DFT results

- Hf2InB2 (Cmmm, no. 65): HSE (remark: without LO-TO splitting) top zone-centre optical mode 969 cm^-1
- CsRbLiGaH6 (P3m1, no. 156): GGA-PBEsol C13 1.17 GPa, C33 68.51 GPa, C44 9.97 GPa, VRH Poisson's ratio 0.215, polycrystalline P-wave velocity 3.414 km/s, S-wave velocity of the polycrystalline material 2.058 km/s
- BaRhO6I (P312), +4.5% shear strain between [11-20] and [0001]: r²SCAN E_strain 3.224 meV/atom, shear stress 1.441 GPa
- ordered ZnS0.4Se0.2Te0.4 (Cm, no. 8), (001) in-plane biaxial strain of -2%: HSE a-axis length 13.28 angstrom, lattice constant b 4.002 angstrom, c lattice constant 10.01 angstrom, calculated density 5.140 g/cc, mean distance to the closest neighbouring atom 2.411 angstrom, shortest Zn–X distance (X in the first shell) 2.324 angstrom
- TiIr (Pmma): r²SCAN electronic DOS in a window of about ±0.2 eV centered on the Fermi energy 0.680 states/eV per atom, mean Fermi velocity ⟨vF⟩ 4.240 10⁵ m/s
- B3N2P (Imm2, no. 44), (100) in-plane biaxial strain of +1.2%: GGA-PBEsol E_strain 4.890 meV/atom, average in-plane stress (tensile positive) 8.514 GPa
- B3As2Sb (I-4m2, no. 119), (001) in-plane biaxial strain of +2%: OFR2 E_strain 9.371 meV/atom, average in-plane stress (tensile positive) 4.879 GPa
- SnGe2C (Pmm2, no. 25): r²SCAN (remark: doubtful: the k-mesh, or the interpolation on it, may be too coarse) a-axis length 3.301 angstrom, lattice constant b 4.053 angstrom, c lattice constant 5.725 angstrom, mean bond length at the C site for 2-fold coordination 1.997 angstrom